Simulation summary

B2CS(110) slab (I-42d), 10.2 Å thick layer / DFT (PBEsol) / electron affinity 4.57 eV
CdI2-type TiTe2, substitutional Ir impurity at the Ti site (Ir_{Ti}), on 1 of 9 sublattice sites / optB88-vdW (remark: doubtful: it includes the strain energy of another functional's geometry) / substitution energy 1.86 eV
Sr2CuGa(11-20) slab (R3m), 6.5 Å thick layer / r2SCAN meta-GGA / density of states within about 0.2 eV of the Fermi level 0.859 states/eV per atom
MnCo5(101) slab (P4/mmm), 4.7 Å thick layer / DFT-LDA / magnetic moment 1.93 μB per atom
Al2SiS(110) slab (I-42d), 11.7 Å thick layer / HSE06 hybrid DFT / calculated band gap 1.26 eV
NbW (Cmmm), (010) surface, 11.3 Å film / WC / density of states within about 0.2 eV of the Fermi level 0.828 states/eV per atom
Ti6WAl5(010) slab (Cmmm), 18.5 Å thick layer / DFT (PBEsol) / surface energy 1.90 J/m²
Ta9Co2S6 (P-62m), substitutional Fe impurity at the Co site (Fe_{Co}), on 1 of 4 sublattice sites / HSE06 hybrid DFT / density of states within about 0.4 eV of the Fermi level 0.375 states/eV per atom
Ba2Fe2OSe2F2 (I4/mmm), neutral F vacancy, 36-atom cell, from the pure elements / optPBE-vdW (remark: doubtful: it includes the strain energy of another functional's geometry) / formation energy 5.23 eV
Ba2GeO2Te2(110) slab (P21/m), 9.3 Å thick layer / DFT (PBEsol) / calculated band gap 0.88 eV
wolframite-type ScNbO4 (P2/c), In substituting for Sc, 1 in 4 / DFT (PBEsol) / substitution energy 5.17 eV
MgTe (R-3m), atomically thin sheet, 1-layer / r2SCAN+D4 / electron affinity 2.80 eV
Nb3B4 (C2/m), substitutional Ag impurity at the Nb site (Ag_{Nb}) (12-fold site), on 1 of 15 sublattice sites / r2SCAN meta-GGA / substitution energy 5.03 eV
HfTiMnRh (P4mm), neutral Hf-on-Ti antisite, 32-atom cell, from the pure elements / r2SCAN meta-GGA / formation energy 0.12 eV
Ga4BP5(11-20) slab (R3m), 3.7 Å thick layer / HSE06 hybrid DFT / calculated band gap 2.43 eV
AuTlS2(100) slab (P4/mbm), 14.8 Å thick layer / HSE06 hybrid DFT / calculated band gap 0.93 eV